According to PBE0-D3(BJ), the gas-phase reaction GeH3(nPr) → GeH3 + nPr has an initial-state Ge-C bond length for the ligand that is lost of 1.952 Å, a total Wiberg-Mayer bond order to the dissociating ligand of 0.94, a reciprocal of the compliance constant of the bond that breaks of 255 N/m, a net Bader charge on the leaving group in the reactant of -0.34 e and a De (frozen fragment geometries) of 354 kJ mol⁻¹.
According to PBE0-D3(BJ), the gas-phase reaction Ge(dmp)2 → Ge(dmp) + dmp (dmp: 3-dimethylaminopropyl) has an initial-state Ge-C bond length for the ligand that is lost of 2.045 Å, an initial-state Ge-N bond length for the ligand that is lost of 2.488 Å, a total Wiberg-Mayer bond order to the dissociating ligand of 1.15, a reciprocal of the compliance constant of the bond that breaks of 179 N/m, a net Bader charge on the leaving group in the reactant of -0.41 e and a De (frozen fragment geometries) of 335 kJ mol⁻¹.
According to PBE0-D3(BJ), the gas-phase reaction GeMeF3 → GeF3 + Me has an initial-state Ge-C bond length for the ligand that is lost of 1.904 Å, a total Wiberg-Mayer bond order to the dissociating ligand of 0.91, a reciprocal of the compliance constant of the bond that breaks of 294 N/m, a net Bader charge on the leaving group in the reactant of -0.24 e and a De (frozen fragment geometries) of 395 kJ mol⁻¹.
According to PBE0-D3(BJ), the gas-phase reaction GeCl4(CO) → GeCl4 + CO (remark: a ligand is only loosely held) has an initial-state Ge-C bond length for the ligand that is lost of 3.814 Å, a total Wiberg-Mayer bond order to the dissociating ligand of 0.00, a net Bader charge on the leaving group in the reactant of 0.00 e and a De (frozen fragment geometries) of 7 kJ mol⁻¹.